TbAc2InO6 (P21/c) by r2SCAN shifted to the HSE06 gap (remark: 4f levels left out) => absorption threshold for vertical transitions at α = 1 μm⁻¹ 5.49 eV, calculated absorption onset energy minus bandgap 0.42 eV, absorption threshold for vertical transitions at α = 10 μm⁻¹ 6.17 eV, 589 nm absorption coefficient due to k-conserving transitions 0.00 per μm, ideal solar conversion efficiency of a 0.5 micron thick PV cell without phonon-assisted absorption 0.0 %
Ag3Cl8CuNa3 (C2/m) by r2SCAN meta-GGA => c-axis hole effective mass 1.4 mₑ, hole effective mass along b 2.3 mₑ, mh* (⊥ bc plane) 34 mₑ
LaZr2 (Cmcm) by r2SCAN meta-GGA => cell volume per atom 28 Å³/atom
Mn5O12Si3 (I41/a) by r2SCAN+U => distance between the nearest silicon and oxygen atoms 1.63 Å, distance between the nearest manganese and oxygen atoms 1.89 Å
AuBiSr2 (Fm-3m) by r2SCAN+rVV10 => ΔHf -1.0 eV per atom
IrV11 (Immm) by r2SCAN meta-GGA => Fermi-level DOS projected onto V 3d orbitals (per eV per V atom) 1.08, Fermi-level DOS projected onto Ir 5d orbitals (per eV per Ir atom) 0.25
Cr4MoRu (F-43m) by r2SCAN meta-GGA => perceptual lightness L* 85, a* (CIELAB colour) 0.00, b* coordinate in CIELAB colour space 7, C* 7
AgAuK2O4 (Amm2) by HSE06 hybrid DFT => calculated Eg^dir 2.75 eV, calculated band gap including spin-orbit coupling 2.25 eV, calculated smallest same-k valence-to-conduction gap with SOC 2.61 eV
Cu3TiTe4 (P-43m) by r2SCAN+rVV10 => interband ε2 at 0.5 eV 8.9, interband ε2 at 0.75 eV 3.1, interband ε2 at 1 eV 4.0, interband ε2 at 1.25 eV 1.8, interband ε2 at 1.5 eV 1.6, interband ε2 at 2 eV 9.4
Ba2Mg3Al (R-3m) by r2SCAN meta-GGA => interband ε2 at 3 eV 9.9, interband ε2 at 5 eV 2.3
PdS2V (R-3m) by r2SCAN meta-GGA (remark: With all its spins parallel, the crystal lies 14 meV per spin above this order in r2SCAN, which is far less than in the model. So its spins don't follow the model, and none of these values can be relied on) => site-averaged V spin moment (incl. induced contributions) 0.57 μB
TiMnGe (P-62m) by r2SCAN meta-GGA => absorption cross section per unit volume of a small sphere in water from 400 to 700 nm 14 μm²/μm³, absorption cross section per unit volume of a small sphere in water from 700 to 1350 nm 4.5 μm²/μm³